Calculated properties

formula  symmetry  case  theory  remark  substitution energy [eV]
KNaCdSnS4  I-4  Au substituting for Cd, 1 in 4  r2SCAN meta-GGA  -  2.00
orthorhombic VBa$_2$N$_3$  #63  sulfur incorporated on the nitrogen sublattice ($\mathrm{S_{N}}$) (6-fold site), 1-in-18 replacement  PET-OMat-S (machine-learned potential)  -  0.16
cubic W  #223  lanthanum at a substitutional site ($\mathrm{La_{W}}$) (14-fold site), 1-in-32 replacement  SCAN  doubtful: it includes the strain energy of another functional's geometry  5.14
orthorhombic KCsSb$_3$  #69  strontium incorporated on the potassium sublattice ($\mathrm{Sr_{K}}$), 1-in-6 replacement  PET-OMat-S (machine-learned potential)  -  -0.91
triclinic Sn$_2$VTiSe$_8$  #1  arsenic incorporated on the selenium sublattice ($\mathrm{As_{Se}}$) (site 6 of 8), 1-in-16 replacement  MACE-MPA-0 (machine-learned potential)  doubtful: it includes the strain energy of another functional's geometry  0.94
tetragonal Mo$_2$SrSi$_2$C  #123  phosphorus incorporated on the carbon sublattice ($\mathrm{P_{C}}$), 1-in-4 replacement  DFT (PBEsol)  -  0.14
B2 TiRu  Pm-3m  Fe substituting for Ru, 1 in 16  SevenNet-0 (machine-learned potential)  -  0.78
ZnC4H4O4  C2  N substituting for C (3-fold site), 1 in 16  PET-OMat-S+D3(BJ) (machine-learned potential)  -  3.52
trigonal CdMgS$_2$  #156  indium incorporated on the cadmium sublattice ($\mathrm{In_{Cd}}$) (site 2 of 3), 1-in-9 replacement  r²SCAN+rVV10  -  1.24
monoclinic ZrSnK$_2$Se$_4$  #10  indium incorporated on the zirconium sublattice ($\mathrm{In_{Zr}}$), 1-in-4 replacement  r²SCAN+rVV10  doubtful: it includes the strain energy of another functional's geometry  2.83
Fr2Na3I5  C2/m  Ag substituting for Na (6-fold site), 1 in 9  DFT (PBEsol)  -  2.50
Zr5Te4  I4/m  Ru substituting for Zr (12-fold site), 1 in 15  r²SCAN+rVV10  -  1.22
φ-In$_2$Ag  #140  tungsten incorporated on the silver sublattice ($\mathrm{W_{Ag}}$), 1-in-8 replacement  HSE06 hybrid DFT  doubtful: it includes the strain energy of another functional's geometry  2.66
trigonal Ta$_2$Ba$_3$LiO$_9$  #164  ruthenium incorporated on the tantalum sublattice ($\mathrm{Ru_{Ta}}$), 1-in-6 replacement  r2SCAN meta-GGA  -  5.61
Sn5SiGe6  P1  Bi substituting for Sn (next to 3 Ge and 1 Sn), 1 in 10  PET-MAD-S 1.6 (machine-learned potential)  -  0.63
hexagonal InY$_3$O  #194  sulfur incorporated on the oxygen sublattice ($\mathrm{S_{O}}$), 1-in-6 replacement  DFT-LDA  doubtful: it includes the strain energy of another functional's geometry  3.31
Hf$_2$SSe$_3$  -  antimony incorporated on the selenium sublattice ($\mathrm{Sb_{Se}}$) (site 1 of 3) in a sheet, 1-in-18 replacement  HSE06 hybrid DFT  doubtful  3.19
Ga8P3As2Sb3  P3m1  Sn substituting for Ga (next to 1 P and 3 Sb), 1 in 24  HSE06 hybrid DFT  -  1.52
tetragonal GaPt$_6$Ti  #123  gold incorporated on the platinum sublattice ($\mathrm{Au_{Pt}}$) (next to 2 Ga, 8 Pt and 2 Ti), 1-in-24 replacement  DFT (PBEsol)  -  0.65
cubic InCa$_3$O  #221  hafnium incorporated on the calcium sublattice ($\mathrm{Hf_{Ca}}$), 1-in-21 replacement  HSE06 hybrid DFT  -  0.42
monoclinic AlGa$_2$AsSe$_3$  #8  mercury incorporated on the aluminum sublattice ($\mathrm{Hg_{Al}}$), 1-in-6 replacement  r2SCAN meta-GGA  -  2.16
rock salt ScP  #225  selenium incorporated on the phosphorus sublattice ($\mathrm{Se_{P}}$), 1-in-27 replacement  r2SCAN meta-GGA  -  -1.06
wurtz-stannite Cu$_2$MgSiSe$_4$  -  boron incorporated on the silicon sublattice ($\mathrm{B_{Si}}$), 1-in-4 replacement  rev-vdW-DF2  doubtful: it includes the strain energy of another functional's geometry  1.14
tetragonal ZnAu$_2$At$_4$  #111  mercury incorporated on the gold sublattice ($\mathrm{Hg_{Au}}$), 1-in-8 replacement  r2SCAN meta-GGA  -  0.14
stannite CdAg$_2$GeSe$_4$  #121  zinc incorporated on the silver sublattice ($\mathrm{Zn_{Ag}}$), 1-in-8 replacement  rev-vdW-DF2  doubtful: it includes the strain energy of another functional's geometry  -0.64
rhombohedral Tl$_{13}$Na$_3$K$_8$  #166  barium incorporated on the potassium sublattice ($\mathrm{Ba_{K}}$) (12-fold site), 1-in-8 replacement  optB88-vdW  doubtful: it includes the strain energy of another functional's geometry  -0.51
hexagonal Mo$_3$TaS$_6$Se$_2$  #187  iodine incorporated on the selenium sublattice ($\mathrm{I_{Se}}$), 1-in-8 replacement  r²SCAN+D3(BJ)  -  0.41
trigonal In$_6$PAs$_4$Sb  #156  lead incorporated on the indium sublattice ($\mathrm{Pb_{In}}$) (site 4 of 6), 1-in-18 replacement  vdW-DF3-opt2  doubtful: it includes the strain energy of another functional's geometry  1.01
orthorhombic MoNbTaP$_3$  #38  hafnium incorporated on the niobium sublattice ($\mathrm{Hf_{Nb}}$), 1-in-5 replacement  HSE06 hybrid DFT  -  -0.15
rhombohedral Sn$_2$HfSe$_6$  #148  phosphorus incorporated on the selenium sublattice ($\mathrm{P_{Se}}$), 1-in-24 replacement  HSE06+D3(BJ)  doubtful: it includes the strain energy of another functional's geometry  2.38
chalcopyrite AgInS2  I-42d  Ta substituting for In, 1 in 8  rev-vdW-DF2  doubtful: it includes the strain energy of another functional's geometry  0.85
monoclinic Ga$_4$ZnMgO$_8$  #12  cadmium incorporated on the gallium sublattice ($\mathrm{Cd_{Ga}}$) (4-fold site), 1-in-8 replacement  r²SCAN+D4  -  3.97